Relaxed structures from a DFT study of Be on Si's site at the perfect screw dislocation in Si (Fd-3m)

They can include metastable forms and reference structures, such as a clean host or a free molecule. Learned potentials proposed many of the starting structures, and made any amorphous part.

The defect in the dipole's cell (BeSi575, charge -1, net moment 1 μB), relaxed in r2SCAN:
576
Lattice="20.3435 -18.8596 1.9249 19.8426 18.8596 -1.9245 0 0 15.3992" pbc="T T T"
Si 28.891 9.812 -0.959
Si 13.283 8.969 -0.685
Si 26.657 9.069 -0.739
Si 13.28 6.613 -0.623
Si 15.505 9.774 -0.55
Si 24.412 13.006 -0.576
Si 17.765 5.876 -0.46
Si 24.437 5.928 -0.544
Si 19.984 6.681 -0.452
Si 19.974 9.038 -0.494
Si 22.197 9.84 -0.538
Si 15.502 12.132 -0.516
Si 22.189 12.199 -0.485
Si 17.722 12.933 -0.444
Si 17.794 3.522 -0.32
Si 17.7 15.289 -0.312
Si 19.912 16.103 -0.292
Si 26.653 -0.325 0.036
Si 15.736 0.365 -0.026
Si 39.061 0.387 0.008
Si 19.851 18.456 -0.046
Si 13.571 -0.451 0.051
Si 5.596 0.442 0.081
Si 28.799 0.535 0.272
Si 24.651 -3.483 0.416
Si 13.504 -2.811 0.362
Si 5.486 2.788 0.359
Si 34.521 3.469 0.384
Si 32.303 2.646 0.505
Si 11.319 -3.702 0.644
Si 26.862 -2.648 0.572
Si 7.718 3.513 0.61
Si 11.306 -6.021 0.718
Si 7.71 5.889 0.707
Si 30.017 6.667 0.841
Si 29.138 -9.01 0.933
Si 29.13 -6.638 0.867
Si 30.023 9.025 0.917
Si 9.055 -6.689 1.041
Si 9.923 9.026 0.978
Si 9.924 6.66 1.054
Si 31.355 -5.891 1.192
Si 27.753 3.677 1.233
Si 27.767 5.995 1.161
Si 12.16 9.767 1.196
Si 25.547 9.843 1.236
Si 31.341 -3.517 1.292
Si 14.41 5.846 1.349
Si 25.545 12.209 1.299
Si 6.763 -2.665 1.378
Si 12.204 2.68 1.353
Si 16.633 6.646 1.44
Si 23.328 6.699 1.401
Si 16.626 9.003 1.391
Si 23.32 9.057 1.37
Si 18.848 9.805 1.432
Si 14.378 12.916 1.396
Si 4.544 -3.489 1.499
Si 33.576 -2.799 1.536
Si 25.563 2.791 1.499
Si 14.426 3.488 1.494
Si 21.106 5.9 1.48
Si 18.838 12.161 1.476
Si 21.057 12.965 1.464
Si 10.286 -0.549 1.604
Si 18.919 2.735 1.638
Si 21.131 3.544 1.614
Si 21.028 15.32 1.605
Si 33.469 -0.454 1.807
Si 23.397 -0.347 1.925
Si 2.197 0.417 1.906
Si 12.405 0.355 1.885
Si 18.991 0.385 1.907
Si 35.694 0.36 1.907
Si 25.578 0.471 1.943
Si 16.784 -0.43 1.957
Si 6.676 -0.339 2.028
Si 19.157 -16.12 2.179
Si 21.368 -15.303 2.202
Si 21.302 -3.523 2.222
Si 16.833 -2.783 2.19
Si 21.349 -12.947 2.334
Si 19.095 -6.693 2.343
Si 14.62 -3.588 2.292
Si 23.514 -2.693 2.283
Si 35.653 2.704 2.26
Si 4.361 3.578 2.286
Si 16.88 -12.219 2.372
Si 23.567 -12.14 2.411
Si 16.877 -9.859 2.424
Si 23.568 -9.78 2.446
Si 19.098 -9.051 2.384
Si 14.631 -5.943 2.421
Si 21.313 -5.88 2.358
Si 14.657 -13.027 2.46
Si 25.793 -6.607 2.528
Si 10.154 -2.774 2.512
Si 31.142 3.469 2.544
Si 12.413 -9.091 2.62
Si 25.787 -8.966 2.587
Si 12.417 -6.743 2.629
Si 28.014 -5.797 2.729
Si 28.001 -3.4 2.653
Si 8.813 2.87 2.656
Si 31.151 5.834 2.689
Si 28.73 0.498 2.757
Si 8.71 0.563 2.931
Si 28.892 9.822 2.897
Si 7.934 -5.87 3.034
Si 28.906 2.804 3.049
Si 11.058 5.854 3.047
Si 32.504 -6.741 3.114
Si 26.664 6.704 3.148
Si 26.663 9.062 3.139
Si 7.946 -3.5 3.154
Si 30.243 -2.751 3.238
Si 11.061 3.487 3.185
Si 13.284 6.638 3.233
Si 13.276 9.001 3.17
Si 24.442 5.915 3.323
Si 15.504 9.783 3.3
Si 22.194 9.832 3.31
Si 15.496 12.139 3.333
Si 24.409 12.995 3.263
Si 24.467 3.557 3.44
Si 17.758 5.868 3.388
Si 19.979 6.674 3.395
Si 19.971 9.031 3.354
Si 22.187 12.191 3.362
Si 17.716 12.941 3.408
Si 34.709 -3.588 3.451
Si 3.394 -2.719 3.482
Si 15.565 2.699 3.476
Si 17.782 3.512 3.525
Si 17.692 15.298 3.541
Si 36.922 -2.784 3.552
Si 22.25 2.76 3.559
Si 19.904 16.107 3.564
Be 26.817 -0.332 3.654
Si 3.242 -0.378 3.821
Si 36.872 -0.43 3.781
Si 15.607 0.356 3.831
Si 22.299 0.409 3.828
Si 39.079 0.384 3.833
Si 19.831 18.458 3.829
Si 13.381 -0.459 3.933
Si 20.108 -0.401 3.859
Si 5.406 0.438 3.9
Si 32.497 0.354 3.856
Si 22.495 -16.092 4.101
Si 18.028 -15.345 4.137
Si 17.954 -3.568 4.13
Si 20.164 -2.753 4.111
Si 30.365 -0.518 4.105
Si 13.49 -2.804 4.21
Si 5.473 2.797 4.211
Si 34.514 3.486 4.247
Si 18.007 -12.987 4.276
Si 24.688 -12.927 4.338
Si 20.227 -12.177 4.268
Si 20.222 -9.819 4.311
Si 15.755 -6.727 4.334
Si 22.444 -6.648 4.307
Si 17.973 -5.923 4.26
Si 24.673 -3.46 4.273
Si 13.535 -12.246 4.431
Si 15.755 -9.084 4.365
Si 22.444 -9.009 4.356
Si 24.665 -5.829 4.41
Si 32.294 2.678 4.38
Si 26.91 -12.143 4.51
Si 13.538 -9.893 4.498
Si 26.911 -9.786 4.525
Si 11.258 -3.528 4.459
Si 26.858 -2.554 4.483
Si 7.658 3.688 4.496
Si 11.265 -5.904 4.554
Si 7.67 6.008 4.572
Si 29.14 -6.665 4.701
Si 30.013 6.635 4.679
Si 29.138 -9.028 4.771
Si 9.927 9.034 4.828
Si 30.015 9.001 4.759
Si 9.05 -6.673 4.9
Si 9.922 6.674 4.898
Si 31.396 -6.011 5.025
Si 27.8 5.847 5.018
Si 31.407 -3.692 5.096
Si 27.809 3.462 5.09
Si 12.158 9.781 5.073
Si 25.532 9.865 5.083
Si 6.772 -2.697 5.199
Si 12.214 2.651 5.23
Si 14.409 5.834 5.196
Si 23.319 6.697 5.249
Si 16.626 9 5.239
Si 23.315 9.057 5.221
Si 25.531 12.22 5.152
Si 4.551 -3.506 5.337
Si 25.596 2.675 5.328
Si 14.434 3.471 5.347
Si 21.099 5.901 5.329
Si 16.632 6.641 5.29
Si 18.849 9.804 5.279
Si 18.842 12.162 5.321
Si 14.381 12.916 5.256
Si 21.063 12.969 5.311
Si 33.594 -2.81 5.382
Si 21.039 15.327 5.45
Si 8.69 0.533 5.453
Si 18.909 2.735 5.484
Si 21.122 3.546 5.457
Si 25.712 0.274 5.552
Si 33.662 -0.452 5.687
Si 6.572 -0.372 5.732
Si 18.971 0.383 5.731
Si 16.78 -0.434 5.76
Si 23.462 -0.387 5.764
Si 2.195 0.415 5.805
Si 35.828 0.36 5.768
Si 12.301 0.324 5.879
Si 19.164 -16.124 6.023
Si 21.375 -15.313 6.047
Si 16.824 -2.785 6.03
Si 14.614 -3.595 6.137
Si 21.28 -3.537 6.073
Si 23.491 -2.728 6.128
Si 35.672 2.701 6.102
Si 4.357 3.576 6.142
Si 21.353 -12.956 6.182
Si 16.881 -12.213 6.224
Si 19.096 -9.052 6.236
Si 19.09 -6.697 6.196
Si 21.308 -5.891 6.208
Si 14.66 -13.017 6.321
Si 23.572 -12.152 6.261
Si 16.876 -9.856 6.276
Si 23.565 -9.795 6.294
Si 14.629 -5.951 6.262
Si 12.403 -9.097 6.442
Si 25.791 -9.011 6.429
Si 12.406 -6.738 6.431
Si 25.787 -6.648 6.368
Si 28.007 -3.512 6.43
Si 8.822 2.757 6.363
Si 31.116 3.471 6.425
Si 10.163 -2.884 6.505
Si 31.131 5.841 6.547
Si 28.014 -5.873 6.57
Si 30.349 -0.575 6.631
Si 28.888 9.805 6.738
Si 10.267 -0.578 6.781
Si 7.917 -5.866 6.892
Si 30.253 -2.88 6.938
Si 11.041 5.85 6.89
Si 26.656 6.704 6.942
Si 32.5 -6.724 7.01
Si 7.915 -3.5 7.032
Si 11.029 3.481 7.007
Si 13.283 8.968 7.014
Si 26.656 9.056 6.958
Si 28.904 2.738 7.054
Si 24.449 5.884 7.146
Si 13.279 6.612 7.077
Si 15.503 9.774 7.15
Si 24.412 13.006 7.123
Si 17.764 5.876 7.24
Si 19.983 6.68 7.247
Si 19.973 9.037 7.206
Si 22.197 9.839 7.161
Si 15.502 12.132 7.182
Si 22.189 12.199 7.214
Si 34.707 -3.589 7.305
Si 3.414 -2.721 7.324
Si 15.581 2.706 7.335
Si 24.472 3.512 7.254
Si 17.721 12.934 7.256
Si 36.918 -2.783 7.414
Si 22.245 2.753 7.393
Si 17.792 3.521 7.379
Si 17.7 15.289 7.387
Si 19.912 16.105 7.408
Si 32.383 0.317 7.554
Si 22.286 0.401 7.635
Si 3.371 -0.376 7.679
Si 20.079 -0.407 7.688
Si 26.643 -0.397 7.679
Si 36.874 -0.433 7.681
Si 15.735 0.364 7.673
Si 39.063 0.386 7.709
Si 19.852 18.457 7.654
Si 13.569 -0.452 7.751
Si 5.596 0.442 7.781
Si 22.488 -16.09 7.962
Si 18.039 -15.339 7.982
Si 17.939 -3.566 7.979
Si 20.149 -2.757 7.958
Si 28.764 0.515 7.966
Si 18.012 -12.985 8.123
Si 20.23 -12.179 8.114
Si 17.963 -5.922 8.11
Si 24.646 -3.506 8.108
Si 13.503 -2.812 8.061
Si 5.486 2.787 8.059
Si 34.521 3.467 8.084
Si 24.689 -12.928 8.198
Si 20.222 -9.823 8.159
Si 15.748 -9.084 8.216
Si 22.443 -9.019 8.204
Si 15.744 -6.727 8.185
Si 22.437 -6.663 8.156
Si 32.302 2.643 8.202
Si 13.52 -12.235 8.284
Si 13.521 -9.871 8.347
Si 24.659 -5.863 8.254
Si 11.318 -3.704 8.343
Si 26.871 -2.703 8.267
Si 7.718 3.512 8.31
Si 26.904 -12.126 8.409
Si 26.908 -9.775 8.404
Si 11.304 -6.024 8.417
Si 7.71 5.887 8.408
Si 30.013 6.662 8.539
Si 29.145 -9.035 8.63
Si 29.145 -6.674 8.557
Si 30.02 9.022 8.616
Si 9.053 -6.694 8.74
Si 9.925 9.018 8.682
Si 9.925 6.655 8.756
Si 31.36 -5.899 8.89
Si 27.751 3.671 8.926
Si 27.762 5.991 8.86
Si 12.161 9.763 8.896
Si 25.548 9.84 8.931
Si 31.35 -3.524 8.98
Si 14.409 5.846 9.049
Si 25.545 12.206 8.996
Si 6.763 -2.665 9.078
Si 12.203 2.681 9.053
Si 16.632 6.646 9.14
Si 23.333 6.683 9.085
Si 16.625 9.003 9.091
Si 23.323 9.047 9.061
Si 18.847 9.805 9.131
Si 14.379 12.914 9.096
Si 4.544 -3.489 9.199
Si 33.582 -2.802 9.232
Si 25.567 2.775 9.211
Si 14.425 3.488 9.194
Si 21.108 5.896 9.176
Si 18.837 12.161 9.176
Si 21.056 12.967 9.163
Si 10.285 -0.55 9.304
Si 18.919 2.733 9.336
Si 21.134 3.539 9.307
Si 21.028 15.321 9.305
Si 33.471 -0.456 9.501
Si 25.505 0.417 9.531
Si 23.336 -0.385 9.621
Si 2.198 0.417 9.607
Si 12.404 0.356 9.585
Si 18.987 0.383 9.607
Si 35.697 0.358 9.605
Si 16.78 -0.431 9.657
Si 6.676 -0.339 9.728
Si 19.157 -16.121 9.878
Si 21.368 -15.305 9.902
Si 21.278 -3.539 9.917
Si 16.829 -2.785 9.891
Si 21.347 -12.949 10.034
Si 19.087 -6.7 10.042
Si 14.618 -3.59 9.993
Si 23.49 -2.726 9.967
Si 35.654 2.703 9.959
Si 4.361 3.577 9.986
Si 16.879 -12.221 10.071
Si 23.565 -12.146 10.111
Si 16.873 -9.863 10.123
Si 23.565 -9.788 10.146
Si 19.095 -9.057 10.083
Si 14.629 -5.945 10.121
Si 21.305 -5.893 10.056
Si 14.655 -13.028 10.159
Si 25.79 -6.626 10.225
Si 10.154 -2.775 10.211
Si 31.151 3.475 10.247
Si 12.411 -9.094 10.32
Si 25.785 -8.981 10.286
Si 12.415 -6.745 10.329
Si 28.037 -3.498 10.307
Si 28.028 -5.864 10.42
Si 8.813 2.87 10.357
Si 31.15 5.841 10.389
Si 28.798 0.551 10.492
Si 8.71 0.563 10.632
Si 28.892 9.824 10.596
Si 7.934 -5.872 10.732
Si 32.507 -6.745 10.814
Si 28.903 2.857 10.769
Si 11.057 5.855 10.751
Si 26.663 6.709 10.846
Si 26.662 9.067 10.837
Si 7.946 -3.501 10.852
Si 30.25 -2.776 10.929
Si 11.061 3.487 10.887
Si 13.284 6.638 10.934
Si 13.276 9 10.872
Si 24.44 5.922 11.016
Si 15.504 9.782 11.001
Si 22.196 9.83 11.002
Si 15.495 12.139 11.034
Si 24.409 12.995 10.96
Si 24.459 3.567 11.137
Si 17.759 5.868 11.086
Si 19.98 6.673 11.092
Si 19.972 9.03 11.052
Si 22.188 12.189 11.057
Si 17.715 12.941 11.108
Si 34.71 -3.59 11.15
Si 3.394 -2.719 11.182
Si 15.566 2.699 11.175
Si 17.784 3.511 11.224
Si 17.691 15.298 11.242
Si 36.923 -2.785 11.252
Si 22.247 2.764 11.257
Si 19.903 16.108 11.264
Si 26.766 -0.34 11.416
Si 3.242 -0.378 11.521
Si 36.873 -0.431 11.48
Si 15.606 0.356 11.532
Si 22.293 0.414 11.535
Si 32.498 0.354 11.549
Si 39.081 0.385 11.533
Si 19.831 18.459 11.529
Si 13.381 -0.458 11.633
Si 20.103 -0.402 11.561
Si 5.407 0.438 11.6
Si 22.495 -16.092 11.801
Si 18.029 -15.345 11.836
Si 17.952 -3.568 11.831
Si 20.163 -2.753 11.812
Si 30.379 -0.552 11.824
Si 13.49 -2.803 11.912
Si 5.473 2.797 11.912
Si 34.517 3.485 11.946
Si 18.006 -12.988 11.975
Si 24.688 -12.928 12.039
Si 20.226 -12.178 11.968
Si 20.221 -9.82 12.011
Si 15.755 -6.727 12.034
Si 22.439 -6.654 12.006
Si 17.973 -5.923 11.961
Si 24.638 -3.482 11.957
Si 13.537 -12.245 12.131
Si 15.755 -9.084 12.065
Si 22.443 -9.014 12.056
Si 24.661 -5.845 12.106
Si 26.858 -2.661 12.084
Si 32.296 2.679 12.083
Si 26.91 -12.145 12.211
Si 13.537 -9.891 12.198
Si 26.91 -9.79 12.228
Si 11.258 -3.527 12.159
Si 7.658 3.689 12.197
Si 11.265 -5.903 12.254
Si 7.669 6.009 12.274
Si 29.144 -6.678 12.412
Si 30.019 6.648 12.381
Si 29.139 -9.037 12.477
Si 9.925 9.039 12.537
Si 30.019 9.012 12.46
Si 9.05 -6.671 12.599
Si 9.92 6.677 12.603
Si 31.399 -6.019 12.726
Si 27.803 5.88 12.723
Si 31.409 -3.701 12.8
Si 27.813 3.506 12.815
Si 12.158 9.782 12.774
Si 25.532 9.868 12.782
Si 6.772 -2.698 12.898
Si 12.215 2.651 12.93
Si 14.41 5.834 12.896
Si 23.316 6.708 12.944
Si 16.627 9 12.939
Si 23.313 9.064 12.916
Si 25.531 12.222 12.851
Si 4.551 -3.506 13.036
Si 14.435 3.471 13.047
Si 21.099 5.904 13.027
Si 16.634 6.641 12.989
Si 18.851 9.804 12.978
Si 18.843 12.162 13.021
Si 14.379 12.917 12.957
Si 21.065 12.967 13.009
Si 33.595 -2.811 13.081
Si 25.579 2.784 13.065
Si 21.04 15.325 13.148
Si 8.69 0.533 13.154
Si 18.909 2.736 13.183
Si 21.121 3.549 13.16
Si 33.661 -0.452 13.386
Si 6.572 -0.373 13.432
Si 18.973 0.384 13.435
Si 25.693 0.444 13.368
Si 16.782 -0.433 13.461
Si 23.467 -0.366 13.465
Si 2.195 0.416 13.505
Si 35.827 0.361 13.464
Si 12.301 0.325 13.579
Si 19.165 -16.124 13.723
Si 21.376 -15.312 13.747
Si 16.828 -2.784 13.732
Si 14.617 -3.593 13.838
Si 21.293 -3.524 13.772
Si 23.509 -2.708 13.829
Si 35.674 2.702 13.802
Si 4.358 3.578 13.842
Si 21.354 -12.955 13.882
Si 16.882 -12.211 13.924
Si 19.099 -9.047 13.936
Si 19.095 -6.69 13.896
Si 21.315 -5.881 13.908
Si 14.661 -13.016 14.021
Si 23.572 -12.15 13.961
Si 16.878 -9.854 13.976
Si 23.566 -9.793 13.995
Si 14.631 -5.948 13.962
Si 12.406 -9.091 14.142
Si 25.792 -9.006 14.13
Si 12.408 -6.733 14.131
Si 25.786 -6.643 14.071
Si 27.999 -3.482 14.14
Si 8.822 2.757 14.063
Si 31.123 3.481 14.125
Si 10.163 -2.883 14.205
Si 31.137 5.849 14.247
Si 28.008 -5.85 14.263
Si 30.356 -0.575 14.336
Si 10.267 -0.577 14.482
Si 7.917 -5.865 14.591
Si 30.255 -2.878 14.639
Si 11.041 5.85 14.59
Si 32.499 -6.723 14.715
Si 7.916 -3.499 14.732
Si 11.03 3.481 14.707
Si 26.655 6.72 14.651
Si 28.916 2.753 14.758
Si 34.703 -3.589 15.009
Si 3.414 -2.721 15.023
Si 15.582 2.707 15.034
Si 24.452 3.579 14.982
Si 36.915 -2.783 15.114
Si 22.243 2.765 15.099
Si 32.389 0.321 15.254
Si 3.371 -0.376 15.378
Si 20.093 -0.398 15.39
Si 36.871 -0.432 15.38
Si 22.304 0.414 15.351
Si 22.489 -16.089 15.662
Si 18.04 -15.338 15.681
Si 17.951 -3.56 15.679
Si 20.164 -2.748 15.662
Si 18.014 -12.983 15.823
Si 20.231 -12.175 15.814
Si 17.968 -5.917 15.811
Si 24.69 -12.925 15.898
Si 20.225 -9.819 15.859
Si 15.752 -9.08 15.915
Si 22.445 -9.01 15.904
Si 15.748 -6.722 15.885
Si 22.443 -6.653 15.857
Si 13.525 -12.23 15.984
Si 13.525 -9.865 16.047
Si 24.664 -5.844 15.954
Si 26.905 -12.121 16.11
Si 26.907 -9.768 16.106
